Task: estimate the RPBE result for Sc$_{5}$In$_{2}$N$_{7}$ (scandium indium nitride) in C2/m (C2/m order with 38% unlike pairs).
Answer: conduction-band effective mass 0.48 mₑ

Task: estimate the EAM (force field) result for intermetallic PtAgCuAl in F$\bar{4}$3m (remark: without LO-TO splitting).
Answer: highest Γ-point phonon frequency 220 cm^-1

Task: estimate the GGA-PBEsol result for corundum-type Ti2O3 in R-3c.
Answer: ΔE$_{f}$ -3.03 eV per atom
Experiment gives it a formation enthalpy of -1536 kJ/mol (Al2O3 type).

Task: estimate the MACE-MPA-0 (machine-learned potential) result for Sc$_{3}$LaN (scandium lanthanum nitride) in Pm$\bar{3}$m (remark: without LO-TO splitting).
Answer: highest Γ-point phonon frequency 190 cm^-1

Task: estimate the PET-MAD-S 1.6 (machine-learned potential) result for ordered Cs$_{0.5}$K$_{0.5}$CaSb in Pmmm.
Answer: ΔE$_{f}$ -0.70 eV per atom

Q: What does GGA-PBEsol give for WSiO$_{4}$ in F$\bar{4}$3m?
A: The mean density of states in a window of roughly ±0.2 eV centred on E$_{F}$ is 0.821 states/eV per atom.

Task: estimate the PET-OMAD-S+D3(BJ) (machine-learned potential) result for ordered In$_{0.5}$Ga$_{0.5}$P in P3m1.
Answer: volume 22.1 Å³ per atom

Task: estimate the PBE+rVV10L result for TlCsIBr in P4/mmm.
Answer: conduction-band effective mass 0.48 mₑ

Task: estimate the r²SCAN result for HgSiN2 in P3m1 (at 5 GPa).
Answer: volume 11.9 Å³ per atom

Task: estimate the PET-OMat-S (machine-learned potential) result for intermetallic IrPtCoAl$_{3}$ in P4mm (+1.6% uniaxial strain along [100]).
Answer: volume 13.4 Å³ per atom

Task: estimate the PBE+D3(BJ) result for MgCaAsI in Pmm2 (+3% biaxial strain in the (001) plane).
Answer: volume 36.4 Å³ per atom

Task: estimate the MS2 result for a two-dimensional structure of PtSSe (+2% biaxial strain in its plane).
Answer: strain energy 9.200 meV atom⁻¹ and mean normal membrane stress (tension positive) 2.032 N/m